With PET-OMat-S (machine-learned potential), we obtain for Zn2CdC3N6 (C2/m) a shear modulus (VRH average) of 28.58 GPa, an isotropic Young's modulus in the Voigt–Reuss–Hill (VRH) scheme of 77.94 GPa, a highest Gamma-point phonon wavenumber of the calculated cell of 2042 cm^-1, a ΔE_mix vs. R-3m CdCN2 and R-3m ZnCN2 of 8.149 meV per atom, a Poisson's ratio ν_H in the Hill approximation of 0.363 and a longitudinal wave speed c_L in a polycrystal of 5.612 km/s.

Calculations on K3SH (Pm-3m) with PET-OMat-S (machine-learned potential) yield a shear modulus (VRH average) of 12.18 GPa, an isotropic Young's modulus in the Voigt–Reuss–Hill (VRH) scheme of 29.12 GPa, an elastic stiffness coefficient c11 of 42.42 GPa, an elastic stiffness coefficient c12 of 2.73 GPa, an elastic stiffness coefficient c44 of 8.68 GPa and a Poisson's ratio ν_H in the Hill approximation of 0.196.